Calculated properties

Crystal & Symmetry & Theory & Remark & Energy of mixing from KHTe and KHS in the P1 structure [meV/atom] \\
\hline
K$_{2}$H$_{2}$TeS & Cm & DFT (LDA) & doubtful: it includes the strain energy of another functional's geometry & 7.141 \\